DFT results

Fe2Pd7 (Fmmm, #69), neutral vacant iron site, Fe-rich / r2SCAN / E_f 1.61 eV
MnGeON (P4/nmm), neutral N vacancy, N-rich / r2SCAN+rVV10 (remark: Another defect let the crystal relax to a form that is 36 meV per atom lower, so the crystal is unstable at 0 K, and these numbers are for the undistorted form) / E_f 2.12 eV
NiGe2 (Cmce, #64), neutral vacant germanium site, site 8e at 0.25 0.24 0.25, Ge-rich / r2SCAN / E_f 0.22 eV
YRuGa3 (Pm-3m), neutral Y vacancy, Y-rich / r2SCAN / E_f 3.22 eV
ordered Cd0.5Zn0.5Se (I-42d, #122), neutral vacant cadmium site, Cd-rich / r2SCAN+rVV10 / E_f 3.66 eV
Sr2Pd4CuSb3 (P-4m2, #115), neutral vacant palladium site, site 2g at 0 0.5 0.62, Pd-rich / r2SCAN / E_f 1.06 eV
MgPd2 (Pnma, #62), neutral vacant palladium site, site 4c at 0.16 0.25 0.43, Pd-rich / r2SCAN / E_f 1.25 eV
Ni3In2Se2 (R-3m), neutral Ni vacancy, Ni-rich / r2SCAN / E_f 0.49 eV
Sc2GeO5 (C2/c, #15), neutral vacant oxygen site, site 8f at 0.03 0.31 0.55, O-rich / r2SCAN / E_f 4.20 eV
Ni21Zn2B20 (I4/mmm, #139), neutral vacant boron site, site 16n at 0 0.3 0.35, B-rich / r2SCAN / E_f 0.82 eV
Ba2LaSbO6 (C2/m), neutral O vacancy, site 8j at 0.03 0.27 0.3, O-rich / r2SCAN / E_f 4.67 eV
TiAsTe (Immm), neutral Te vacancy, Te-rich / r2SCAN / E_f 1.96 eV
MoAlB MAB phase, neutral vacant boron site, B-rich / r2SCAN / E_f 1.07 eV
ErPt2Si2 (P4/nmm), neutral Pt vacancy, site 2a at 0.75 0.25 0, Pt-rich / r2SCAN / E_f 1.80 eV
hexagonal Ge2Sb2Te5 (P-3m1, #164), neutral vacant germanium site, Ge-rich / r2SCAN+rVV10 / E_f 0.50 eV
BaGe2O5 (Cmce, #64), neutral vacant oxygen site, site 8f at 0 -0.01 0.24, O-rich / r2SCAN / E_f 3.15 eV
TiSn4O10 (P-1), neutral O vacancy, site 2i at 0.29 0.42 0.14, O-rich / r2SCAN / E_f 4.37 eV
Ba2AlSn2 (C2/m, #12), neutral vacant barium site, site 4i at 0.09 0 0.41, Ba-rich / r2SCAN / E_f 2.52 eV
La2MnAgAs2O2 (P-4m2, #115), neutral vacant manganese site, Mn-rich / r2SCAN / E_f 1.99 eV
La2HfIn9 (P4/mmm, #123), neutral vacant indium site, site 1c at 0.5 0.5 0, In-rich / r2SCAN / E_f 0.41 eV
Ca2Si5N8 (Cc, #9), neutral vacant calcium site, site 4a at 0.11 0.25 0.7, Ca-rich / r2SCAN / E_f 7.14 eV
L12 TaRh3, neutral vacant rhodium site, Rh-rich / r2SCAN / E_f 2.98 eV
monoclinic MnSb2S4 (C2/m), neutral Mn vacancy, site 2a at 0 0 0, Mn-rich / r2SCAN+rVV10 / E_f 2.47 eV
LaCu2Si2 (I4/mmm, #139), neutral vacant copper site, Cu-rich / r2SCAN / E_f 1.34 eV
schreibersite (Fe3P), neutral vacant phosphorus site, P-rich / r2SCAN / E_f 2.20 eV
AgZnCr4Se8 (F-43m), neutral Ag vacancy, Ag-rich / r2SCAN / E_f 0.88 eV
NdCu2Ge2 (I4/mmm, #139), neutral vacant germanium site, Ge-rich / r2SCAN / E_f 2.14 eV
HfCuSi2 (P4/nmm, #129), neutral vacant silicon site, site 2c at 0.25 0.25 0.83, Si-rich / r2SCAN / E_f 2.02 eV
WSeS (P-3m1), neutral W vacancy, site 2d at 1/3 2/3 0.63, W-rich / r2SCAN+rVV10 / E_f 5.56 eV
La3CrWO6S3 (P6_3/m, #176), neutral vacant tungsten site, W-rich / r2SCAN / E_f 13.80 eV
bulk Janus 3R-MoSeS, neutral vacant molybdenum site, Mo-rich / r2SCAN+rVV10 / E_f 6.61 eV
Y4IrIn (F-43m, #216), neutral vacant yttrium site, site 24f at 0.31 0 0, Y-rich / r2SCAN / E_f 2.01 eV